- trigonal SrZn2P2 (space group P-3m1, No. 164): r2SCAN total (electronic + ionic) dielectric constant 16.9